rev-vdW-DF2 run on CHCH(CH)O/Rh(100) finished: minimum adsorbate–surface C–Rh distance = 1.99 Å, minimum adsorbate–surface O–Rh distance = 2.04 Å, longest C–H bond in the adsorbed species = 1.11 Å, C-C bond length of the adsorbed species = 1.51 Å, C–O bond length in the adsorbate = 1.45 Å